First-principles data

Formula & Case & Method & Remark & Stable charge across the gap of Si [e] \\
\hline
interstitial H near the interface of nitrided SiO2 on Si(110) & 0.5 Å into the amorphous SiO2 from interface 1, bonded to 1 N at charge +1, bonded to 1 Si at charge -1 & r2SCAN & one site in one model; shallow levels aren't counted & 1 \\